First-principles data

MS0 gives Al2Mn2La2C (C2/m) (remark: doubtful: it includes the strain energy of another functional's geometry) a formation energy of -0.21 eV atom⁻¹.

PBEsol+SOC gives Ru3UB2 (P6/mmm) a magnetic moment of 0.16 μB per atom.

DFT-r2SCAN predicts that CrNb3Ti2N6 (P3m1) has an atomic volume of 10.0 Å^3/atom.

DFT-HSE06 predicts that ZnCaPH (P6_3mc) (remark: doubtful: it includes the strain energy of another functional's geometry) has a formation energy of -0.76 eV atom⁻¹.

DFT-PBEsol predicts that GdAu2Pb (Fm-3m) (remark: without LO-TO splitting) has a maximum zone-center phonon frequency (no LO-TO splitting) of 104 1/cm.

PBEsol+DMFT predicts that CsCl-type FeRh has a maximum long-time d-shell magnetic moment in the paramagnetic phase of 2.815 μ_B and a highest instantaneous on-site magnetic moment of the d electrons of 2.979 μ_B.

rev-vdW-DF2 predicts that W2TiS2Se4 (P3m1) has a DOS near E_F (about ±0.2 eV) of 0.291 states/eV per atom.

DFT-HSE06 predicts that MnP-type MoAs (Pnma) (-1% biaxial strain in the (001) plane) has an atomic volume of 15.7 Å^3/atom.

DFT (LDA) predicts that Cu2Mn2N (P4/mmm) has a computed bandgap energy of 0.00 eV.

r2SCAN+rVV10 gives Sc6O (P-31m) ((0001) plane strained biaxially by -3.6%) a computed bandgap energy of 0.00 eV.

rev-vdW-DF2 gives BaB2F8 (P-3m1) a computed E_g (direct) of 7.712 eV.

DFT-r2SCAN predicts that Au3CuNi2Pt6Ir4 (P1) has a DOS near E_F (about ±0.4 eV) of 1.073 states/eV per atom.

M11-L gives CoRuWSi3 (Pmm2) a computed bandgap energy of 0.00 eV.

AK13 predicts that ZrMnO4 (P21/c) has a computed bandgap energy of 1.27 eV.

DFT-PBEsol predicts that In2SiO5 (Pnma) has a hole eff. mass (directional harmonic avg.) of 3.712 m0.

DFT-HSE06 gives SnPb5Se6 (P-3m1) a formation energy of -0.58 eV atom⁻¹.

DFT-r2SCAN predicts that VPbS3 (Cmc2_1) (remark: doubtful) has a hole eff. mass (directional harmonic avg.) of 3.486 m0.

SevenNet-l3i5 (machine-learned potential) gives Nd2MnIr4As3 (P-4m2) (remark: doubtful: it relaxed to a cell whose proportions differ from the given one's by over 8%) an elastic stiffness coefficient c44 of 40.19 GPa, a VRH Poisson's ratio of 0.370, a longitudinal sound speed in the polycrystalline material of 3.938 km s⁻¹, a S-wave velocity of the polycrystalline material of 1.791 km s⁻¹ and a θ_D^el of 227.2 K.

HISS predicts that Mg3Tm (Pm-3m) (lattice fixed to that of TmIn3) has a magnetic moment of 0.27 μB per atom.

mTASK predicts that NiMn2O8 (P-3) (all spins aligned parallel) has a magnetic moment of 0.18 μB per atom.

DFT-PBEsol gives GaV3Y4O12 (P-1) a formation energy of -3.00 eV atom⁻¹.

vdW-DF2 predicts that CoZrTaSi2 (C2/m) has a DOS near E_F (about ±0.2 eV) of 0.474 states/eV per atom.

DFT-r2SCAN predicts that Pt2CoTi2Si4 (P-3m1) has a bulk elastic modulus of 171 GPa.

PBEsol+DMFT predicts that Sc4ZrFe5 (P4/mmm) (at 6 GPa) has a maximum long-time d-shell magnetic moment in the paramagnetic phase of 1.115 μ_B, a highest instantaneous on-site magnetic moment of the d electrons of 1.987 μ_B and a mass enhancement m*/m of 1.883.

PBEsol+D3(BJ) gives Cu2BiSbS2Cl4 (Amm2) a computed E_g (direct) of 0.591 eV.

DFT-PBEsol gives Ni2AuZn (P4/mmm) an atomic volume of 12.7 Å^3/atom.

vdW-DF2 gives CoBaNaH6 (F-43m) (strained +1.12% in shear between [110] and [001]) (remark: doubtful) a CBM effective mass of 0.98 m0.

evGW0@r2SCAN predicts that Pb5S2Se2Te (C2/m) (-2.25% strain applied along the [010] axis) has a computed E_g (direct) of 0.670 eV.

r2SCAN-L gives cadmium germanium phosphide (Amm2) (remark: doubtful: it includes the strain energy of another functional's geometry) a formation energy of -0.02 eV atom⁻¹. Experiment gives CdGeP2 (I-42d) a formation enthalpy of -97.2 kJ/mol.

AM05 gives SnCr3 (Pm-3n) a DOS near E_F (about ±0.2 eV) of 0.948 states/eV per atom.

MACE-MPA-0 (machine-learned potential) gives Rh2B3 (P63/mmc) (remark: doubtful: it relaxed to a cell whose proportions differ from the given one's by over 8%) an elastic stiffness coefficient c44 of 108.6 GPa, a VRH Poisson's ratio of 0.325, a longitudinal sound speed in the polycrystalline material of 6.606 km s⁻¹, a S-wave velocity of the polycrystalline material of 3.367 km s⁻¹ and a θ_D^el of 526.9 K.

DFT-HSE06 gives Nb3Ru4Al (R-3m) a computed bandgap energy of 0.00 eV.